Calculated properties

MnRuO3 (space group R3c)
functional: DFT-PBE
energy of formation: -1.19 eV/atom